Calculated properties

PtSeS in P3m1, no. 156
functional: r2SCAN+rVV10
formation energy: -0.43 eV per atom

Ca3AlAs3 in Pnma
functional: r2SCANh
formation energy: -1.29 eV per atom

Eu-Pt compound Eu5Pt2 in C2/c, no. 15, (100)-oriented surface
functional: DFT (r2SCAN)
remark: on (100), C next to Eu, H to Eu and Pt
r²SCAN barrier height ΔE‡ for dissociating adsorbed CH4: 0.97 eV
ΔE‡_diss from CH4(g) (r²SCAN): 0.876 eV
final-state energy for CH4 dissociation onto adjacent sites (r2SCAN): -0.42 eV
transition-state energy ETS for dissociative adsorption of CH4 (r²SCAN): 0.88 eV

Ag2CdSiO4 in I-4, no. 82
functional: hybrid DFT (HSE06)
computed min. direct gap: 2.23 eV
computed electronic band gap Eg with SOC included: 1.24 eV

CuZn2GaS4 in I-4
functional: DFT (r2SCAN)
elastic shear modulus: 37 GPa
modulus of elasticity: 97 GPa

cadmium beryllium sulfide Cd4BeS5 in I-4, no. 82
functional: the study of doping limits (r2SCAN+rVV10, against HSE06's band edges)
n-type Fermi-level limit below EC: -0.40 eV
p-type Fermi-level pinning energy above the valence-band maximum: -0.03 eV

yttrium copper niobium oxide Y7Cu16NbO32 in C2, no. 5
functional: r2SCAN+U
formation energy: -1.92 eV per atom

Sc7As3 in I4/mcm, (110) surface
functional: DFT (r2SCAN)
non-dissociative H2 adsorption energy with the r2SCAN functional: -0.25 eV